Simulation summary

ZrMo$_2$N$_3$ [R32, no. 155] was studied in DFT-PBEsol, where its resistivity at 300 K equals 48 μΩ cm.

Within DFT-PBEsol, ZnLaPtAu [R3m] (on the lattice of MgLaPtAu) is found to have a resistivity at 300 K of 20 μΩ cm.

Within DFT-r2SCAN, CoPd2Si6 [P-3m1] (on the lattice of CoNi2Si6) is found to have a resistivity at 300 K of 11 μΩ cm.

Within DFT-r2SCAN, HfTa2Zr3N6 [P-6m2] (on the lattice of HfTa2Nb3N6) is found to have a resistivity at 300 K of 34 μΩ cm.

PdAl$_3$ [P2$_1$/m, no. 11] was studied in DFT-PBEsol, where its resistivity at 300 K equals 12 μΩ cm.

PdNiGe [P4/nmm] (-0.5% uniaxial strain along [001]) was studied in DFT-r2SCAN, where its resistivity at 300 K equals 11 μΩ cm.

ZrNi4Ag [F-43m] (-1.2% biaxial strain in the (001) plane) was studied in DFT-PBEsol, where its resistivity at 300 K equals 13 μΩ cm.

VNb$_2$C$_2$ [R$\bar{3}$m, no. 166] was studied in DFT-PBEsol, where its resistivity at 300 K equals 17 μΩ cm.

Within DFT-r2SCAN, Sc$_4$TiO$_4$ [I4/m, no. 87] (fixed Sc$_4$TiN$_4$ cell) (remark: doubtful) is found to have a resistivity at 300 K of 137 μΩ cm.

Mg$_3$TiAg$_4$ [P4/mmm, no. 123] was studied in DFT-PBEsol, where its resistivity at 300 K equals 20 μΩ cm.

Mg2Sc6BO [Fm-3m] was studied in DFT-PBEsol (remark: doubtful), where its resistivity at 300 K equals 225 μΩ cm.

Hf$_4$AuGeN$_2$ [P$\bar{6}$m2, no. 187] was studied in DFT-r2SCAN, where its resistivity at 300 K equals 42 μΩ cm.

Ir$_3$InAl$_2$ [P4/mmm, no. 123] (fixed Ni$_3$InAl$_2$ cell) was studied in DFT-r2SCAN, where its resistivity at 300 K equals 4 μΩ cm.

Mg$_2$Y$_3$Sn [P$\bar{3}$m1, no. 164] was studied in DFT-r2SCAN, where its resistivity at 300 K equals 45 μΩ cm.

CaCuGeSi$_2$ [I4mm, no. 107] was studied in DFT-PBEsol, where its resistivity at 300 K equals 17 μΩ cm.

Zr$_2$V$_3$Ir [R$\bar{3}$m, no. 166] was studied in DFT-r2SCAN, where its resistivity at 300 K equals 19 μΩ cm.

HfPd$_5$Al [P4/mmm, no. 123] was studied in DFT-r2SCAN, where its resistivity at 300 K equals 6 μΩ cm.

RuCu [P4/nmm, no. 129] was studied in DFT-r2SCAN, where its resistivity at 300 K equals 10 μΩ cm.

RuCu3 [I4/mmm] was studied in DFT-PBEsol, where its resistivity at 300 K equals 25 μΩ cm.

TaMoGe2Si2 [C2/m] was studied in DFT-r2SCAN, where its resistivity at 300 K equals 18 μΩ cm.

ScZrGa$_4$ [F$\bar{4}$3m, no. 216] was studied in DFT-r2SCAN (remark: doubtful: two programs disagree under PBEsol), where its resistivity at 300 K equals 27 μΩ cm.

vanadium monophosphide [Pnma, no. 62] was studied in DFT-PBEsol (remark: doubtful), where its resistivity at 300 K equals 56 μΩ cm.

Within DFT-PBEsol, Mg$_3$Sc$_4$Ru [P4/mmm, no. 123] is found to have a resistivity at 300 K of 33 μΩ cm.

Zr$_3$PtAl$_3$Si$_2$ [P$\bar{6}$2m, no. 189] was studied in DFT-PBEsol (remark: doubtful), where its resistivity at 300 K equals 190 μΩ cm.